Simulation summary

- a-InGaZnO (In:Ga:Zn = 3:1:2), O atom (bonded to 3 In; to 3 In and 1 Zn without the defect; 3.56 Å from the defect) at interstitial H (charge +1; as a hydroxyl; nearest metals Zn at 2.2 Å, Ga at 2.5 Å, In at 2.6 Å, In at 2.9 Å and In at 2.9 Å): r2SCAN (remark: not checked against measurements; a learned potential made the glass; without the cell's charged background, about 0.2 eV higher per unit of positive charge; with the core hole its sign may differ) initial-state contribution to the O 1s binding energy shift from the average over O atoms in the defect-free film -0.22 eV, initial-state O 1s core-level binding energy shift relative to the same atom in the defect-free structure -0.07 eV
- a-InGaZnO (In:Ga:Zn = 4:2:3), O atom (bonded to 4 In; to 3 In and 1 Zn without the defect; 3.96 Å from the defect) at an O vacancy holding two H (charge +2; as one H on metal and a hydroxyl; the missing O was bonded to 2 In and 2 Ga; nearest metals Ga at 1.8 Å, Ga at 2.2 Å, In at 2.4 Å, In at 2.5 Å and Zn at 3.5 Å): r2SCAN (remark: not checked against measurements; a learned potential made the glass; without the cell's charged background, about 0.2 eV higher per unit of positive charge; with the core hole its sign may differ) initial-state contribution to the O 1s binding energy shift from the average over O atoms in the defect-free film 0.00 eV, initial-state O 1s core-level binding energy shift relative to the same atom in the defect-free structure 0.34 eV
- a-InGaZnO₄ at a low density of 5.24 g/cm³, O atom (bonded to 1 Ga and 2 Zn; 3.55 Å from the defect) at interstitial H (charge +1; as a hydroxyl; nearest metals Ga at 2.3 Å, Zn at 2.6 Å, In at 2.6 Å, Zn at 3.1 Å and Zn at 3.4 Å): r2SCAN (remark: not checked against measurements; a learned potential made the glass; without the cell's charged background, about 0.2 eV higher per unit of positive charge; with the core hole its sign may differ) initial-state contribution to the O 1s binding energy shift from the average over O atoms in the defect-free film -0.27 eV, initial-state O 1s core-level binding energy shift relative to the same atom in the defect-free structure 0.28 eV
- amorphous In-Ga-Zn oxide (In:Ga:Zn = 4:1:1), O atom (bonded to 4 In; 2.64 Å from the defect) at an O vacancy holding two H (charge +2; as one H on metal and a hydroxyl; the missing O was bonded to 3 In and 1 Ga; nearest metals In at 2.2 Å, In at 2.2 Å, In at 2.3 Å, Ga at 2.4 Å and In at 3.1 Å): r2SCAN (remark: not checked against measurements; a learned potential made the glass; without the cell's charged background, about 0.2 eV higher per unit of positive charge; with the core hole its sign may differ) initial-state contribution to the O 1s binding energy shift from the average over O atoms in the defect-free film 0.41 eV, initial-state O 1s core-level binding energy shift relative to the same atom in the defect-free structure 0.29 eV
- amorphous form of In₂O₃, O atom (bonded to 4 In; 3.59 Å from the defect) at an O vacancy holding one H (charge -1; as H on metal; the missing O was bonded to 3 In; nearest metals In at 1.4 Å, In at 1.9 Å, In at 2.3 Å, In at 3.1 Å and In at 3.8 Å): r2SCAN (remark: not checked against measurements; a learned potential made the glass; metals trap two of the electrons, and in HSE06 such forms are almost never as stable as charge +1; without the cell's charged background, about 0.2 eV higher per unit of positive charge; with the core hole its sign may differ) initial-state contribution to the O 1s binding energy shift from the average over O atoms in the defect-free film -0.16 eV, initial-state O 1s core-level binding energy shift relative to the same atom in the defect-free structure -0.08 eV
- a-InGaZnO (In:Ga:Zn = 1:1:2), O atom (bonded to 1 Ga and 2 Zn; 2.48 Å from the defect) at interstitial H (charge -1; as H on metal; nearest metals Ga at 1.7 Å, In at 1.9 Å, Zn at 2.7 Å, In at 3.1 Å and Zn at 3.2 Å): r2SCAN (remark: not checked against measurements; a learned potential made the glass; usually not the lowest form at this charge; without the cell's charged background, about 0.2 eV higher per unit of positive charge; with the core hole its sign may differ) initial-state contribution to the O 1s binding energy shift from the average over O atoms in the defect-free film 0.05 eV, initial-state O 1s core-level binding energy shift relative to the same atom in the defect-free structure -0.12 eV
- a-InGaZnO (In:Ga:Zn = 3:1:1), O atom (bonded to 2 In, 1 Ga and 1 Zn; 3.96 Å from the defect) at interstitial H (charge -1; as a hydroxyl; nearest metals In at 2.4 Å, In at 2.5 Å, In at 2.9 Å, Ga at 2.9 Å and Ga at 3.3 Å): r2SCAN (remark: not checked against measurements; a learned potential made the glass; metals trap two of the electrons, and in HSE06 such forms are almost never as stable as charge +1; without the cell's charged background, about 0.2 eV higher per unit of positive charge; with the core hole its sign may differ) initial-state contribution to the O 1s binding energy shift from the average over O atoms in the defect-free film -0.43 eV, initial-state O 1s core-level binding energy shift relative to the same atom in the defect-free structure -0.01 eV
- a-InGaZnO (In:Ga:Zn = 10:1:1), O atom (bonded to 2 In and 1 Zn; 3.22 Å from the defect) at an O vacancy (charge +2; the missing O was bonded to 3 In; nearest metals In at 2.3 Å, In at 2.5 Å, In at 3.0 Å, In at 3.2 Å and In at 3.5 Å): r2SCAN (remark: not checked against measurements; a learned potential made the glass; without the cell's charged background, about 0.2 eV higher per unit of positive charge; with the core hole its sign may differ) initial-state contribution to the O 1s binding energy shift from the average over O atoms in the defect-free film -0.45 eV, initial-state O 1s core-level binding energy shift relative to the same atom in the defect-free structure 0.05 eV
- a-InGaZnO (In:Ga:Zn = 1:3:2), O atom (bonded to 3 Ga; 3.54 Å from the defect) at interstitial H (charge +1; as a hydroxyl; nearest metals Ga at 2.4 Å, Zn at 2.5 Å, Ga at 2.9 Å, In at 3.0 Å and In at 3.0 Å): r2SCAN (remark: not checked against measurements; a learned potential made the glass; without the cell's charged background, about 0.2 eV higher per unit of positive charge; with the core hole its sign may differ) initial-state contribution to the O 1s binding energy shift from the average over O atoms in the defect-free film 0.59 eV, initial-state O 1s core-level binding energy shift relative to the same atom in the defect-free structure 0.05 eV
- a-InZnO (In:Zn = 5:1), O atom (bonded to 4 In; 3.80 Å from the defect) at an O vacancy holding one H (charge +1; as H on metal; the missing O was bonded to 4 In; nearest metals In at 2.2 Å, In at 2.3 Å, In at 2.5 Å, In at 2.7 Å and Zn at 2.9 Å): r2SCAN (remark: not checked against measurements; a learned potential made the glass; without the cell's charged background, about 0.2 eV higher per unit of positive charge; with the core hole its sign may differ) initial-state contribution to the O 1s binding energy shift from the average over O atoms in the defect-free film 0.17 eV, initial-state O 1s core-level binding energy shift relative to the same atom in the defect-free structure -0.03 eV
- a-InGaZnO (In:Ga:Zn = 2:1:1), O atom (bonded to 3 In and 1 Ga; 3.09 Å from the defect) at interstitial H (charge +1; as a hydroxyl; nearest metals In at 2.6 Å, In at 2.7 Å, In at 2.7 Å, Zn at 2.8 Å and Ga at 3.2 Å): r2SCAN (remark: not checked against measurements; a learned potential made the glass; without the cell's charged background, about 0.2 eV higher per unit of positive charge; with the core hole its sign may differ) initial-state contribution to the O 1s binding energy shift from the average over O atoms in the defect-free film 0.39 eV, initial-state O 1s core-level binding energy shift relative to the same atom in the defect-free structure 0.30 eV
- amorphous In-Zn oxide (In:Zn = 1:2), O atom (bonded to 1 In and 3 Zn; 2.86 Å from the defect) at an O vacancy (charge 0; the missing O was bonded to 1 In and 3 Zn; nearest metals In at 1.3 Å, Zn at 1.7 Å, Zn at 2.4 Å, Zn at 2.6 Å and Zn at 3.5 Å): r2SCAN (remark: not checked against measurements; a learned potential made the glass; with the core hole its sign may differ) initial-state contribution to the O 1s binding energy shift from the average over O atoms in the defect-free film 0.23 eV, initial-state O 1s core-level binding energy shift relative to the same atom in the defect-free structure 0.18 eV
- amorphous In-Ga oxide (In:Ga = 1:1), O atom (bonded to 2 In and 1 Ga; to 2 In and 2 Ga without the defect; 3.89 Å from the defect) at interstitial H (charge -1; as H on metal; nearest metals Ga at 1.8 Å, In at 2.0 Å, In at 2.7 Å, In at 3.1 Å and In at 3.4 Å): r2SCAN (remark: not checked against measurements; a learned potential made the glass; usually not the lowest form at this charge; includes a lasting rearrangement of the glass; without the cell's charged background, about 0.2 eV higher per unit of positive charge; with the core hole its sign may differ) initial-state contribution to the O 1s binding energy shift from the average over O atoms in the defect-free film -0.56 eV, initial-state O 1s core-level binding energy shift relative to the same atom in the defect-free structure -0.29 eV